{"compound": "Mg5Se2STe2", "space_group": "Cm", "method": "HSE06", "calculated VBM–CBM gap [eV]": 2.64}